DFT results

The reaction O-H* + Ru(chd)(CO)3 → O-Ru(CO)3(chd·H)* (Ru(chd)(CO)3 = tricarbonyl(1,3-cyclohexadiene)ruthenium) at a full inhibitor layer of trimethoxy(propyl)silane (bound by Si(nPr)(OMe)3 + H* → SiC5H13O2* + CH4O; 2.8 per nm²), less one molecule per cell, on amorphous SiO2 with 4.1 OH per nm² (1.45 nm² cell, gas at 10 Pa) was studied in transition-state theory on rev-vdW-DF2//r²SCAN+rVV10 (remark: not checked against measurements; one patch of a glass that a learned potential made; the product can fall back, so it assumes a further step that takes 1 s; the slab has a lower form; with estimated vibrations), where its log10(net TOF / s⁻¹) at 150 °C, without competing reactions equals -27.1, its log10(net TOF / s⁻¹) at 250 °C, without competing reactions equals -24.8 and its log10(net TOF / s⁻¹) at 350 °C, without competing reactions equals -23.3. Within transition-state theory on optB88-vdW//r²SCAN+rVV10, the reaction N-H* + MoO2Cl2 → N-MoO2Cl* + HCl at a full inhibitor layer of dichlorodimethylsilane (bound by SiMe2Cl2 + H* → SiC2H6Cl* + HCl; 2.6 per nm²), less one molecule per cell, on amorphous Si₃N₄ surface with 4.3 NH₂ nm⁻² and 4.3 NH nm⁻² (at a gas pressure of 10 Pa, in a 1.16 nm² simulation cell) (remark: not checked against measurements; from a constrained structure, not a true saddle; its edge-sharing tetrahedra may be unusually reactive; one patch of a glass that a learned potential made; the products lie above the transition state; the slab has a lower form; with estimated vibrations) is found to have a log10(net TOF / s⁻¹) at 250 °C, without competing reactions of 1.2, a log10(net TOF / s⁻¹) at 400 °C, without competing reactions of 1.3 and a log10(net TOF / s⁻¹) at 550 °C, without competing reactions of 1.3. Within transition-state theory on optB88-vdW//r²SCAN+rVV10, the reaction HfCp(OMe)3 → Hf(C5H5)(OMe)2* + OMe* (HfCp(OMe)3 = (cyclopentadienyl)trimethoxohafnium) at a full inhibitor layer of butanethiol (bound by BuSH → C4H9S* + ½ H2; 5.7 per nm²) on clean Ru(0001) surface (at a gas pressure of 10 Pa, in a 1.57 nm² simulation cell) (remark: not checked against measurements; a structure isn't fully relaxed; from a constrained structure, not a true saddle; the final products' energy is unknown; with estimated vibrations) is found to have a log10(net TOF / s⁻¹) at 150 °C, without competing reactions of -75.2, a log10(net TOF / s⁻¹) at 250 °C, without competing reactions of -61.9 and a log10(net TOF / s⁻¹) at 350 °C, without competing reactions of -52.8.